First-principles data

[PBEsol] TiSnBa2O6 [Fm-3m]: total (electronic + ionic) dielectric constant = 30.9
[N12] Pd8InSn2 [Immm], (001) surface, 18.2 Å film: electron work function = 4.41 eV
[GW (G₀W₀@r²SCAN)] YSeO3F [P21/c], P on the O site (PO) (3-fold site), 1/12 substitution: theoretical widest band gap in the vicinity of the Fermi level = 3.033 eV, theoretical occupied-unoccupied gap = 3.033 eV
[PBEsol+SOC] ramsdellite TiO2 [Pnma], Ag on the Ti site (AgTi), 1/8 substitution: total spin moment ms of the cell = 0.996 μ_B, largest single-site spin moment (m_max) = 0.333 μ_B, maximum on-site orbital magnetic moment (absolute value) = 0.041 μ_B
[PBEsol] Al2In4N5As [Cm], neutral In-on-Al antisite (InAl) (3-fold site), 36 atoms per supercell, pure elements as reference: formation energy E_f = 2.18 eV
[PBEsol] MoVN2 [P-6m2], (11-20) slab, 5.6 Å thin film: theoretical band gap Eg = 0.00 eV
[r2SCAN] CuPdZrMg [F-43m]: cell length a = 6.448 Å, mass per unit volume = 7.074 g/cm3, average nearest-neighbor distance ⟨dNN⟩ = 2.792 Å, min. internuclear distance = 2.792 Å
[HSE06] GaPt2La [P63/mmc], (11-20) slab, 10.9 Å thin film: near-Fermi-level density of states (DOS, window half-width ≈ 0.2 eV) = 0.399 states/eV per atom
[r²SCAN+D3(BJ)] ordered Ta0.25Nb0.75S2 [R-3m]: mass per unit volume = 5.001 g/cm3, average nearest-neighbor distance ⟨dNN⟩ = 2.465 Å, cell length a = 6.740 Å, unit cell dimension c = 18.14 Å, mean interatomic distance between tantalum and its 6 nearest neighbouring atoms = 2.459 Å, mean interatomic distance between niobium and its 6 nearest neighbouring atoms = 2.474 Å
[MS-PBEl] Cu2GeS3 [Imm2], Sb on the S site (SbS) (next to 3 Cu and 1 Ge), 1/15 substitution (remark: doubtful: it includes the strain energy of another functional's geometry): energy of substitution = 1.67 eV
[r2SCAN] Ag5AuTe8 [I-4], neutral Au-on-Ag antisite (AuAg) (next to 4 Te), simulation box of 28 atoms: theoretical occupied-unoccupied gap = 0.000 eV
[r²SCAN-L] Rh5Pd3Mo [Imm2] (remark: doubtful: it includes the strain energy of another functional's geometry): mixing enthalpy with respect to I4/mmm MoPd8 and I4/mmm MoRh8 = 48.73 meV per atom
[HISS] Al2Ga2NP3 [Cm], (010) slab, 5.5 Å thin film: theoretical band gap Eg = 1.59 eV
[PBEsol] ScSb [P63/mmc], neutral Sb interstitial (Sb_i), 32-atom host supercell, Sb-rich regime: formation energy E_f = 2.09 eV
[HISS] Al6NiFe5 [Cmmm], (010) slab, 6.0 Å thin film: near-Fermi-level density of states (DOS, window half-width ≈ 0.2 eV) = 0.209 states/eV per atom, spin polarization near the Fermi level = 45.72 %, largest single-site spin moment (m_max) = 2.695 μ_B
[HSE06] ZrCaO3 [R-3], (0001) slab, 10.1 Å thin film: ionization potential = 5.11 eV
[WC] HfTi2Te6, neutral Hf vacancy in a sheet, 36-atom cell, from the pure elements (remark: doubtful: it includes the strain energy of another functional's geometry): formation energy E_f = 4.38 eV
[LDA] SnHf2S5Se, free-standing 2D crystal: ionization potential = 6.46 eV
[EAM (force field)] CuMoTi2 [P4/mmm], (110) slab, 6.7 Å thin film: specific surface energy = 1.66 J/m2
[r2SCAN] Cr4V3 [R-3], Mn on the Cr site (Mn_Cr) (next to 8 Cr), 1/16 substitution: cell length a = 10.79 Å, unit cell dimension c = 4.991 Å, doped-site bond distance d_avg, averaged over the 8 nearest neighbours = 2.475 Å, change in average atomic volume = -0.282 %
[PBEsol] Ni8Ru [I4/mmm], (110) slab, 10.5 Å thin film: specific surface energy = 2.58 J/m2
[r²SCAN+rVV10] Ni3RhGe4 [Pm], neutral missing Ge atom (VGe) (site 1 of 4), simulation box of 32 atoms: near-Fermi-level density of states (DOS, window half-width ≈ 0.4 eV) = 0.379 states/eV per atom
[LDA] In2FeSe4 [I-42m]: net spin moment = 0.57 Bohr magnetons per atom
[r2SCAN] Fe7Mn [I4/mmm] (remark: doubtful): Voigt–Reuss–Hill shear modulus = 73.16 GPa, modulus of elasticity (Hill average) = 190.1 GPa, elastic stiffness coefficient c11 = 276.5 GPa, elastic stiffness coefficient c12 = 55.73 GPa, elastic stiffness coefficient c13 = 135.7 GPa, elastic stiffness coefficient c33 = 213.4 GPa